formula, space group, case, method, remark, first-peak true compressive stress of the perfect crystal [GPa], compressive ε_eng at σ_peak [%], ideal strength to Young's modulus ratio
orthorhombic titanium disilicide, "Fddd, orthorhombic", "C54 structure, axes b < a < c, in compression along [010], other stresses relaxed", DFT-r2SCAN, not checked against measurements; in r2SCAN an instability sets in before the peak, 56.6, 15.3, 0.176